Calculated properties

clean platinum (111) surface, reaction RuCp2 → C10H9Ru* + H* (by C-H scission; RuCp2 = bis(cyclopentadienyl)ruthenium), surface cell area 1.07 nm²; rev-vdW-DF2//r2SCAN+rVV10 (remark: r2SCAN+rVV10 missed its lab check on barriers; a higher saddle may lie on the way; its electronic state is in doubt); transition-state energy (relative to the separated reactants) -0.90 eV
amorphous SiO_x network with stoichiometry x = 1.5 (represented by Si44O66), reaction Si-Si + NH3 → Si-NH2 + H-Si of one molecule with one Si-Si bond, at one 2.34 Å bond picked as typical, with the attacked Si bonded to 2 O and 2 Si, and the leaving Si to 4 Si at angles of 96°, 97° and 104° to the bond; r2SCAN+rVV10 (remark: barely checked against measurements; the glass is a bond-switching model; probably about 0.2 eV too low, to judge by coupled cluster on molecules; the highest of 2 saddles); transition-state energy (relative to the free gas and the empty glass) 2.53 eV
clean copper (111) surface, reaction [CHO2]* + HfCp(NMe2)3 → NMe2* + [CHO2]Hf(C5H5)(NMe2)2* (HfCp(NMe2)3 = (cyclopentadienyl)tris(dimethylamido)hafnium) at a full inhibitor layer of HCOOH (bound by HCOOH → CHO2* + ½ H2; 6.7 per nm²), less one molecule per cell,, surface cell area 1.48 nm²; optB88-vdW//r2SCAN+rVV10 (remark: not checked against measurements; an unconfirmed saddle); transition-state energy (relative to the separated reactants) -0.64 eV; activation barrier (from the adsorbed state) 0.52 eV
clean ruthenium (0001) surface, reaction HfCpCl3 → C5H4Cl3Hf* + H* (by C-H scission; HfCpCl3 = trichloro(cyclopentadienyl)hafnium) at a full inhibitor layer of acetylacetone (enol) (bound by Hacac → C5H7O2* + ½ H2; 2.5 per nm²), surface cell area 1.57 nm²; r2SCAN+rVV10 (remark: not checked against measurements; the inhibitors move aside, over an unknown barrier); transition-state energy (relative to the separated reactants) -0.34 eV; activation barrier (from the adsorbed state) 0.42 eV; shift of the transition-state energy by the inhibitor (inhibited less uninhibited surface, each at its best site) 2.18 eV; reaction energy (from the separated reactants to the adsorbed products) -1.38 eV
amorphous SiO2 with 4.1 OH per nm², reaction [C4H10O2Si]H* + Ru(EtCp)2 → [C4H10O2Si]Ru(EtCp)* + EtCpH (Ru(EtCp)2 = bis(ethylcyclopentadienyl)ruthenium) at a full inhibitor layer of butyltrihydroxysilane (bound by Si(nBu)(OH)3 + H* → SiC4H11O2* + H2O; 2.8 per nm²), 1.45 nm² cell; optB88-vdW//r2SCAN+rVV10 (remark: not checked against measurements; one patch of a glass that a learned potential made; the slab has a lower form); transition-state energy (relative to the separated reactants) 0.66 eV; activation barrier (from the adsorbed state) 1.87 eV; reaction energy (from the separated reactants to the adsorbed products) -0.22 eV; reaction energy (from the separated reactants to the separated products) 1.51 eV
clean molybdenum (110) surface, reaction [CH3O3S]* + Mo(CO)6 → [CH3O3S]Mo(CO)5* + CO at a full inhibitor layer of methanesulfonic acid (bound by MeSO3H → CH3SO3* + ½ H2; 5.9 per nm²), less one molecule per cell,, surface cell area 1.54 nm²; rev-vdW-DF2//r2SCAN+rVV10 (remark: not checked against measurements; the reference layer relaxed to a lower form); transition-state energy (relative to the separated reactants) 0.83 eV; activation barrier (from the adsorbed state) 1.22 eV; reaction energy (from the separated reactants to the adsorbed products) 0.42 eV; reaction energy (from the separated reactants to the separated products) 0.56 eV
4H-SiC(000-1) with single-bilayer steps and hydrogen passivation everywhere but the reaction site, reaction C3H8(g) → CH(CH3)2* + H* (dissociative adsorption) at two neighbouring atoms of a step's edge (bare Si and bare Si), 2.62 nm² supercell; HSE06-D3(BJ)//r2SCAN+rVV10 (remark: r2SCAN+rVV10 missed its lab check on barriers; a spin crossing wasn't calculated; a structure isn't fully relaxed; its electronic state is in doubt); transition-state energy (relative to the separated reactants) 0.54 eV
clean TiN(100) surface, reaction Mo(PhEt)2 → Mo(PhEt)* + PhEt* (Mo(PhEt)2 = bis(ethylbenzene)molybdenum) at a full inhibitor layer of aniline (bound by aniline → C6H6N* + ½ H2; 4.5 per nm²), surface cell area 1.78 nm²; optB88-vdW//r2SCAN+rVV10 (remark: not checked against measurements; a structure isn't fully relaxed; a surface atom is drawn up, over an unknown barrier; from a constrained structure, not a true saddle; its electronic state is in doubt); transition-state energy (relative to the separated reactants) 4.67 eV; shift of the transition-state energy by the inhibitor (inhibited less uninhibited surface, each at its best site) 4.83 eV
bare W(110), reaction nPrCOOH → C4H7O2* + H* (by C-H scission; nPrCOOH = butanoic acid), 1.13 nm² cell; rev-vdW-DF2//r2SCAN+rVV10 (remark: r2SCAN+rVV10 missed its lab check on barriers); transition-state energy (relative to the separated reactants) -1.34 eV
a-SiBCN (8 at.% H, Si28B24N54C8H10 supercell), reaction B-C + NH3 → B-NH2 + H-C of one molecule with one B-C bond, for cleavage of one typical 1.55 Å bond between the attacked B center with 2 N and 1 C ligands and a leaving C shared by 2 B and 2 Si at 99, 111 and 118 degrees to that bond; r2SCAN+rVV10 (remark: barely checked against measurements; the glass is a bond-switching model; this glass's gap and easiest reactions may be those of defects; probably about 0.2 eV too low, to judge by coupled cluster on molecules); transition-state energy (relative to the free gas and the empty glass) 1.58 eV
clean cobalt (0001) surface, reaction Ru(tmm)(CO)3 → Ru(tmm)(CO)2* + CO* (Ru(tmm)(CO)3 = tricarbonyl(trimethylenemethane)ruthenium) at a full inhibitor layer of ethanol (bound by EtOH → C2H5O* + ½ H2; 5.4 per nm²), less one molecule per cell,, surface cell area 1.47 nm²; rev-vdW-DF2//r2SCAN+rVV10 (remark: not checked against measurements; from a constrained structure, not a true saddle; the reference layer relaxed to a lower form; the top may be a constrained point on the way into the layer); transition-state energy (relative to the separated reactants) 0.89 eV; shift of the transition-state energy by the inhibitor (inhibited less uninhibited surface, each at its best site) 3.30 eV
amorphous HfO2 with 6.7 OH per nm², reaction MoOF4 → MoOF3* + F*, 1.19 nm² cell; rev-vdW-DF2//r2SCAN+rVV10 (remark: r2SCAN+rVV10 missed its lab check on barriers; a higher saddle may lie on the way; one patch of a glass that a learned potential made; other bonds change too); transition-state energy (relative to the separated reactants) -1.17 eV
hydrogenated amorphous SiC with 42 atomic percent hydrogen (simulated as Si40C44H60), reaction Si-CH3 + NH3 → Si-NH2 + CH4 of one molecule with one Si-CH3 bond, at one 1.86 Å bond picked for a low product, with the attacked Si bonded to 4 C, and the leaving C to 3 H and 1 Si at angles of 107°, 113° and 114° to the bond; rev-vdW-DF2 on r2SCAN+rVV10 geometries (remark: barely checked against measurements; the glass is a bond-switching model; probably about 0.2 eV too low, to judge by coupled cluster on molecules); transition-state energy (relative to the free gas and the empty glass) 2.86 eV; activation barrier (from the molecule's lowest state beside the bond) 2.32 eV
amorphous Al2O3 with 7.2 OH per 100 Å² of surface, reaction O-H* + MoO2Cl2 → O-MoO2Cl* + HCl at a full inhibitor layer of HCOOH (bound by HCOOH + OH* → CHO2* + H2O; 4.5 per nm²), less one molecule per cell,, surface cell area 1.11 nm²; HSE06-D3(BJ)//r2SCAN+rVV10 (remark: not checked against measurements; an unconfirmed saddle; one patch of a glass that a learned potential made; the slab has a lower form); transition-state energy (relative to the separated reactants) 0.24 eV; activation barrier (from the adsorbed state) 1.19 eV
hydroxylated monoclinic ZrO2(-111) with 4.5 bridging OH nm⁻², reaction MoCp2H2 → MoH(C5H5)2* + H* (MoCp2H2 = bis(cyclopentadienyl)dihydridomolybdenum), surface cell area 1.33 nm²; HSE06-D3(BJ)//r2SCAN+rVV10 (remark: r2SCAN+rVV10 missed its lab check on barriers); transition-state energy (relative to the separated reactants) 1.25 eV
native oxide of Co metal (wurtzite CoO(0001) model, 5.7 bridging OH groups per nm²), reaction MoO2Cl2 → MoO2Cl* + Cl*, surface cell area 1.40 nm²; HSE06-D3(BJ)//r2SCAN+rVV10 (remark: r2SCAN+rVV10 missed its lab check on barriers; other bonds change too); transition-state energy (relative to the separated reactants) -2.57 eV
amorphous TiO2 with 4.1 OH per 100 Å² of surface, reaction O-H* + HfCl4 → O-HfCl3* + HCl at a full inhibitor layer of butylphosphonic acid (bound by BuPO3H2 + OH* → PC4H10O3* + H2O; 3.4 per nm²), less one molecule per cell,, surface cell area 1.46 nm²; rev-vdW-DF2//r2SCAN+rVV10 (remark: not checked against measurements; from a constrained structure, not a true saddle; one patch of a glass that a learned potential made; the products lie above the transition state; the reference layer relaxed to a lower form); transition-state energy (relative to the separated reactants) 0.67 eV; shift of the transition-state energy by the inhibitor (inhibited less uninhibited surface, each at its best site) 1.84 eV
amorphous SiCN:H dielectric whose H atomic fraction is 39% (represented by Si36N22C28H54), reaction Si-CH3 + HF → Si-F + CH4 of one molecule with one Si-CH3 bond, single site chosen for a low-energy product: bond length 1.85 Å, Si under attack with 2 N and 2 C neighbors, departing C with 3 H and 1 Si neighbors and angles to the bond of 108°, 110° and 114°; rev-vdW-DF2 on r2SCAN+rVV10 geometries (remark: barely checked against measurements; the glass is a bond-switching model; probably about 0.2 eV too low, to judge by coupled cluster on molecules; the highest of 2 saddles); transition-state energy (relative to the free gas and the empty glass) 1.69 eV; activation barrier (from the molecule's lowest state beside the bond) 1.72 eV
bare C54 TiSi2(001) surface, reaction HfCp2Me2 → C12H15Hf* + H* (by C-H scission; HfCp2Me2 = bis(cyclopentadienyl)dimethylhafnium), surface cell area 1.57 nm²; rev-vdW-DF2//r2SCAN+rVV10 (remark: r2SCAN+rVV10 missed its lab check on barriers; the slab has a lower form); transition-state energy (relative to the separated reactants) -0.79 eV; largest barrier from a minimum on the path itself 0.85 eV
HfSiO4 glass, reaction Hf-O + NH3 → Hf-NH2 + H-O of one molecule with one Hf-O bond, one scissile bond of 1.93 Å selected for a low-lying transition state, with 6 O around the target Hf and 2 Hf around the leaving O, whose other bond is at 144° to it; r2SCAN+rVV10 (remark: barely checked against measurements; a learned potential made the glass; other bonds change too; probably about 0.2 eV too low, to judge by coupled cluster on molecules; the search is unsure in glasses with a metal; the attacked bond doesn't fully break); transition-state energy (relative to the free gas and the empty glass) -0.29 eV
amorphous Si3N4 surface with 4.3 NH2 nm⁻² and 4.3 NH nm⁻², reaction N-H* + MoCl5 → N-MoCl4* + HCl at a full inhibitor layer of CF3COOH (bound by CF3COOH + NH2* → C2O2F3* + NH3; 3.4 per nm²), less one molecule per cell,, surface cell area 1.16 nm²; optB88-vdW//r2SCAN+rVV10 (remark: not checked against measurements; its edge-sharing tetrahedra may be unusually reactive; one patch of a glass that a learned potential made; the slab has a lower form); transition-state energy (relative to the separated reactants) 0.07 eV; activation barrier (from the adsorbed state) 1.28 eV; shift of the transition-state energy by the inhibitor (inhibited less uninhibited surface, each at its best site) 1.09 eV; reaction energy (from the separated reactants to the adsorbed products) -0.14 eV; reaction energy (from the separated reactants to the separated products) -0.08 eV
methylated silica glass (SiCOH) with three Si atoms for every two methyl groups (simulation cell Si27C18O45H54), reaction Si-CH3 + NH3 → Si-NH2 + CH4 of one molecule with one Si-CH3 bond, minimum from a search over such bonds; r2SCAN on r2SCAN+rVV10 geometries (remark: barely checked against measurements; the glass is a bond-switching model; probably about 0.2 eV too low, to judge by coupled cluster on molecules); transition-state energy (relative to the free gas and the empty glass) 1.98 eV
OH-covered Cu2O(100) (5.6 bridging OH per nm²), a model for native Cu oxide, reaction O-[C4H12NSi]* + Hf(NMe2)4 → O-Hf(NMe2)3* + [C4H12NSi]NMe2 (Hf(NMe2)4 = tetrakis(dimethylamido)hafnium) at a full inhibitor layer of bis(dimethylamino)dimethylsilane (bound by SiMe2(NMe2)2 + H* → SiC4H12N* + C2H7N; 1.4 per nm²), less one molecule per cell,, surface cell area 1.43 nm²; HSE06-D3(BJ)//r2SCAN+rVV10 (remark: not checked against measurements); transition-state energy (relative to the separated reactants) 0.32 eV; activation barrier (from the adsorbed state) 1.96 eV; reaction energy (from the separated reactants to the adsorbed products) 0.02 eV; reaction energy (from the separated reactants to the separated products) -0.57 eV